Calculated properties

## alpha-quartz SiO₂, lithium-carbon pair (Liᵢ–C_{O}), charge 0, spin 1/2, about C1 symmetry, nucleus: Si with 3 O at 1.60 to 1.66 Å and 1 C at 1.86 Å, part of the defect, 1.86 Å from the atom with the most spin
DD-PBE0 on HSE06 geometries results
remark: the isotropic part lacks core polarization
isotropic hyperfine interaction with the ²⁹Si nucleus: 46.0 MHz
anisotropic ²⁹Si hyperfine constant b (A∥ = a + 2b): -1.30 MHz

## a-In-Zn-O (cation ratio In:Zn = 1:2), In atom (with a share of the trapped electrons; neighbours O at 2.08, 2.19 and 2.26 Å; nearest metal Zn at 2.62 Å; 3.16 Å from the defect) at interstitial H (charge -1; as a hydroxyl; nearest metals Zn at 2.4 Å, Zn at 2.5 Å, Zn at 2.5 Å, Zn at 2.5 Å and In at 3.1 Å)
LAK on r2SCAN geometries results
remark: such values missed their lab check, which had only other elements; a learned potential made the glass; it may ionize in a larger cell; metals trap two of the electrons, and in HSE06 such forms are almost never as stable as charge +1; includes a lasting rearrangement of the glass
QCC C_Q for In-115: -451 MHz
EFG tensor asymmetry: 0.44

## vitreous Al₃O₃N, one Kr atom, transition state with closest guest–host pair Kr···Al at 2.44 Å, in one cell's bottleneck centred 2 Å from the nearest atom of the glass without the guest
r2SCAN+rVV10 results
remark: a learned potential made the glass; bonds of the glass change; what the saddle joins is unconfirmed; the top is approximate, as no saddle converged
Bader charge on Kr: -0.09 e
greatest distance moved by any atom of the glass: 1.42 Å
distortion energy of the glass matrix: 2.52 eV
residual E_strain (gas removed): 0.34 eV

## the reaction TaF5* → TaF4* + F* on Al-terminated Al3Ta(110) precovered with 5.0 C2H5 per nm², 1.4 nm² cell
optB88-vdW//rev-vdW-DF2 results
remark: the same calculation in rev-vdW-DF2 missed its lab check on clean surfaces' barriers; the layer rearranges into a higher form than its reference, and a lower one may exist
Ea from the adsorbed reactant: 0.15 eV
apparent activation energy relative to the gas-phase reactant: -0.68 eV
ΔETS relative to the clean surface (gas-phase reference for both): 1.55 eV

## polar orthorhombic (Pca21) Hf0.5Zr0.5O2 with Al on 12.5% of the cation sites and W on 6.25% of the cation sites, stress-free, one quasi-random Hf13Zr13Al4W2O64 cell, uniform polarization reversal with oxygen crossing the cation planes, through Pbcm
DFT-LDA results
remark: the same calculation in r2SCAN+rVV10 missed its lab check; real films switch at far lower fields
intrinsic coercive field from max. dE/dP along the path, forward switching: 15.9 MV/cm
Ec,int from the path's maximum slope, backward direction: 15.1 MV/cm

## H_i in a-In-Sn-O (In:Sn = 9:1), 153-atom cell, configuration 2
HSE06 + transition-state theory with r2SCAN prefactors results
remark: a learned potential made the glass; the activation energy is too high, to judge by measurements on In-Ga-Zn oxides
Arrhenius Ea of defect diffusivity D, charge +1, 100–400 °C: 1.05 eV
log10 of the diffusion prefactor in cm²/s (charge +1, 100 to 400 °C): -1.6

## monoclinic HfO2 in P21/c, C on O's site next to Zr on Hf's site, charge +3, spin 1/2, on the O site with 3 Hf at a mean 2.08 Å, about C1 symmetry, nucleus: Zr with 6 O at 2.01 to 2.22 Å and 1 C at 2.63 Å, part of the defect, 2.63 Å from the atom with the most spin
PBEsol on HSE06 geometries results
e²qQ/h (⁹¹Zr): 47.3 MHz
atomic spin population (Voronoi partitioning): 0.010 electrons

## bare GaN(10-10), C atom (bonded to 2 O, and to N of the surface) of intact adsorbed CO2, coverage 1.01 per nm²
r2SCAN ΔSCF on r2SCAN+rVV10 geometries results
remark: its lab check passed, but had no case like this; less sure, as electrons probably drifted into a level that the hole pulls down
binding energy Eb of the carbon 1s level with respect to the vacuum level of the surface without adsorbates (calibrated to one measured line): 293.72 eV

## reaction MoO2(acac)2* + O* → MoO2(CH3C(O)CHC(CH2)O)(acac)* + OH* on Mo(321), acac: acetylacetonate
rev-vdW-DF2 results
remark: the barrier may be far too high, as the path may not begin at the reactant's lowest pose
magnitude of the TS imaginary frequency with the slab atoms held fixed: 1260 cm⁻¹
q_Bader(ads) at the TS: -4.56 e

## Ir(111) (clean), band of the bend of IrH bonded to 9 Ir and Si (the lower in wavenumber of 2 such; one mode per cell) at the reacting site after the step SiH3* → SiH2* + H* (earlier: SiH4 dissociates at its bond to H), cell area 1.0 nm²
r2SCAN+rVV10 results
remark: such values missed their lab check in r2SCAN+rVV10; one H had left the Si atom beforehand, which the equation doesn't show; the product may have lower forms
harmonic normal-mode frequency: 356 cm⁻¹
ω_harm (D in place of H): 247 cm⁻¹

## aqueous conversion of [GeCl(OH)(H2O)2] (seesaw, singlet) to [GeCl(OH)(H2O)] (trigonal pyramidal, singlet), atom balance closed with H2O(liq)
PBE0-D3(BJ)/SMD//B3LYP-D4 with no outer waters results
remark: not checked against measurements
standard-state Gibbs free energy change (25 °C): -15.0 kJ/mol

## reaction Rh(hfac)(CO)2* → Rh(CF3C(O)CC(CF3)O)(CO)2* + H* on Rh(111) precovered with 0.6 hfac per nm², 1.57 nm² cell, hfac: hexafluoroacetylacetonate
RPBE//rev-vdW-DF2 results
Ea from the adsorbed reactant: 1.13 eV
apparent activation energy relative to the gas-phase reactant: 1.18 eV
ΔETS relative to the clean surface (gas-phase reference for both): 0.31 eV

## β-Si₃N₄(0001) with NH₂ and NH coverages of 6.0 and 6.0 nm⁻², band of the Si-N stretch of NH2 bonded to Si (3 modes per cell) at the reacting site before the step N-H* + RuCp2 → N-Ru(C5H5)* + CpH, cell area 1.5 nm²
rev-vdW-DF2 results
remark: not checked against measurements
infrared intensity I⊥ (per cell, field perpendicular to the surface plane): 62 km/mol

## bare (110) face of W, one impact of a neutral 25 eV Kr atom, incidence: normal, aim offset: 0.1 Å from the highest W, impact parameters: 0.10 Å (W, top) and 1.48 Å (W, 2.1 Å below top), slab: 0 K, depth origin: highest host atom (negative = above)
r2SCAN molecular dynamics results
remark: one trajectory, not a mean
potential energy change at 61.9 fs: 6.98 eV
potential energy change at 79.8 fs: 9.73 eV
potential energy change at 97.1 fs: 9.93 eV
potential energy change at 114.2 fs: 12.95 eV
potential energy change at 157.8 fs: 13.77 eV
potential energy change at 367.8 fs: 7.57 eV

## amorphous 2:3:1 indium-gallium-zinc oxide, O atom (bonded to 2 In and 1 Ga; 2.21 Å from the defect) at an O vacancy (charge +2; the missing O was bonded to 1 In and 2 Ga; nearest metals Ga at 2.3 Å, Ga at 2.4 Å, In at 2.6 Å, Zn at 2.8 Å and Ga at 3.1 Å)
r²SCAN results
remark: such values missed their lab check; a learned potential made the glass; includes a lasting rearrangement of the glass
NQCC C_Q for ¹⁷O: 4.52 MHz
EFG tensor asymmetry: 0.77

## N-vacancy–2H complex near the interface of a Si₃N₄ overlayer on Si(001), 3.7 Å deep in a-Si₃N₄, measured from interface 1
HSE results
remark: one site in one model; shallow levels aren't counted; the passivant doesn't stay bonded at the defect; the defect moves or rebonds away from this site
preferred charge state for a Fermi level at the Si valence-band edge: 1 e
thermodynamically stable charge state for EF at the Si CBM: -1 e

## I(ads) on IrAl(110) with Al/Ir termination and 7.8 Cl(ads) per nm² already present, surface cell area 1.02 nm²
rev-vdW-DF2 results
remark: the layer rearranges into a higher form than its reference, and a lower one may exist
net Bader charge of the adsorbate: -0.10 e
adsorption-induced work function shift Δφ: 0.14 eV
highest harmonic vibrational frequency of the adsorbate: 118 cm⁻¹

## TS‡ of the gas-phase silylation SiH₂Cl₂ + Hf(N(CH₃)₂)4 → HN(CH₃)₂ + Hf(N(CH₃)₂)3(SiHCl₂), S = 0 pathway, step 2 of 2
ωB97X-D3(BJ) results
absolute value of the imaginary frequency: 40 cm⁻¹
Hf–Cl distance for the extra bond between the two reactants: 2.63 Å
Mayer bond order of the additional Hf–Cl bond between the two reactants: 0.45
q_Hirshfeld (first reactant fragment): 0.20 e

## O(2×2)/Ru(0001) surface with hcp-site O at 1/4 ML coverage, O atom (bonded to S, and to Ru of the surface) of intact adsorbed SO2, coverage = 0.99/nm2
r2SCAN+rVV10 results
bond length d(O-S): 1.54 Å
adsorbate–surface O–Ru bond length: 2.14 Å
perpendicular height above the outermost heavy atom of the adsorbate-free substrate: 0.9 Å

## a-In-Ga-O (cation ratio In:Ga = 1:1), O atom (neighbours Ga at 1.85 Å (which has 4 O), Ga at 1.88 Å (5 O), In at 2.00 Å (5 O); 2.44 Å from the defect) at interstitial H (charge -1; as H on metal; nearest metals Ga at 1.8 Å, In at 2.1 Å, In at 2.3 Å, In at 3.0 Å and Ga at 3.3 Å)
LAK on r2SCAN geometries results
remark: such values missed their lab check; a learned potential made the glass; usually not the lowest form at this charge
NQCC C_Q for ¹⁷O: 4.42 MHz
EFG tensor asymmetry: 0.26

## bixbyite In2O3 in Ia-3, Re on In's site, on the In site with 6 O neighbours at a mean 2.18 Å, net spin 2 μB at charge +2 and 3 μB at charge +1, in a metastable form at charge +2
HISS results
remark: the host also self-traps holes; from an extrapolated curve; such barriers missed their lab check, and real ones can be far lower
classical hole capture barrier at charge +1 from the configuration coordinate diagram: 0.32 eV

## the gas-phase protolysis Rh(CH2CHCHCH2)Cp + CH3SH → Rh(CH2CHCHCH2)(CH3S) + CpH
ωB97X-D3(BJ) results
r(Rh–S) for the bond formed in the first product: 2.24 Å
Mayer bond index for the Rh-S bond formed in the first product: 0.87
first product's Hirshfeld charge on rhodium: 0.26 e
r(H–C) for the bond formed in the second product: 1.11 Å
Mayer bond order (MBO) of the newly formed H–C bond in the second product: 0.92

## gas-phase reaction Pt(CH₃)₂(cod) + AlI₃ → Pt(CH₃)I(cod) + Al(CH₃)I₂, cod: 1,5-cyclooctadiene
transition-state theory with Eckart tunneling on PBE0-D3(BJ)//ωB97X-D3(BJ) results
remark: not checked against measurements; part of the path wasn't followed, so the barrier may be higher; overstated, as the saddle lies below the reactants
log10(k∞/cm³ molecule⁻¹ s⁻¹) at 100 °C: -9.8
log10(k∞/cm³ molecule⁻¹ s⁻¹) at 200 °C: -9.8
log10(k∞/cm³ molecule⁻¹ s⁻¹) at 300 °C: -10.3
log10(k∞/cm³ molecule⁻¹ s⁻¹) at 400 °C: -11.2

## gaseous TaO2, name: tantalum dioxide
r2SCAN-D4//ωB97X-D3(BJ) results
remark: lacks much of the ion's spin-orbit lowering
adiabatic electron affinity: 1.92 eV

## anatase TiO₂:Gd,Ta (1 Gd and 1 Ta at Ti sites, 16-formula-unit cell), energetically preferred among sampled configurations, mechanically free, P1 structure, axes a ≤ b of the anatase parent cell
r2SCAN+rVV10 results
remark: not checked against measurements
lattice constant a: 3.806 Å
lattice parameter b: 3.810 Å
lattice parameter c: 9.748 Å
V/f.u.: 35.33 Å³
maximum lattice angle deviation from 90°: 0.5 deg

## hydroxylated α-Al₂O₃(0001) (15.3 bridging OH/nm²), adsorbed product of the step O-H* + AlH3(NEtMe2) → O-AlH2(NEtMe2)* + H2, coverage = 0.73/nm2
r2SCAN on r2SCAN+rVV10 geometries results
remark: the product may have lower forms
change in vacuum level on adsorption (after minus before): -0.01 eV

## monoclinic ZrO₂ in P2₁/c, no. 14, carbon-aluminum pair (C_{O}–Al_{Zr}), net charge +2, oxygen site of coordination number 3, defect symmetry C1
HSE06 at r2SCAN's lattice results
average C–O bond length over 2 bonds to the defect C: 1.356 Å
average Al–O bond length over 3 bonds to the defect Al: 1.869 Å

## hydrolysis of the Si–N bond in the silicon nitride cluster model Si(NH₂)₂(OH)-NHSiH₃ by water in aqueous solution, associative reaction in pure water with 2 more waters included explicitly
ωB97M-V/C-PCM//B3LYP-D4 results
remark: this method missed its lab check; in ωB97M-V/SMD it lies below a neighboring minimum, so is no barrier from that side
Gibbs energy ΔG of transition state 3 (hydrogen transfer step) with respect to infinitely separated reactants at 25 °C: 41.6 kJ/mol

## TaB₂ in P6/mmm, no. 191, vacancy-mediated migration of silicon, substitutional on the Ta site, paired with V_Ta
PBEsol on r2SCAN geometries results
remark: the same calculation in r2SCAN missed its lab check; an upper bound
activation energy of diffusion at a fixed vacancy concentration: 4.17 eV

## 4H-SiC in P63mc, S on C's site next to interstitial O, 4H polytype, charge +1, spin 1/2, on the quasi-cubic site of C, about C1 symmetry, nucleus: S with 4 Si at 2.17 to 2.30 Å, part of the defect, 5.59 Å from the atom with the most spin
PBEsol on HSE06 geometries results
remark: this charge is never the stable one
³³S nuclear quadrupole coupling constant: 6.52 MHz
atomic spin population (Voronoi partitioning): 0.001 electrons

## Al₂O₃ on In₀.₅Ga₀.₅As(001) with cation termination, As atom (bonded to 1 Si at 2.52 Å, 1 Ga at 2.59 Å and 2 In at 2.63 to 2.67 Å; bonded to the added Si; 1.9 Å into the In0.5Ga0.5As from the interface) at a Ga dangling bond (backed by two As and one O) with Si in place of the Ga (charge +1; spin moment 1 μB; 0.5 Å into the In0.5Ga0.5As from the interface) in a stack
PBEsol ΔSCF on HSE06 geometries results
remark: atoms' shifts narrowly missed their lab check; one small model of the interface; the alloy is an ordered stand-in; the mean of any spin-split line; the defect has rebonded away from its first site
As 3d core-level shift relative to the mean binding energy inside defect-free In₀.₅Ga₀.₅As: 0.47 eV

## diamond-cubic Ge in Fd-3m, interstitial P, charge -1, no free-carrier scattering, 1e20 defects/cm³
HSE06 (partly with r2SCAN force constants) + T-matrix and Boltzmann transport results
remark: the same calculation in r2SCAN missed its lab check on dopants that give free carriers; rough, as its electronic state depends on the k-points; rough, as an atom is too loosely held to be harmonic
lattice thermal conductivity reduction at 300 K: 42 %
increase in inverse thermal conductivity at 300 K: 11 m K/kW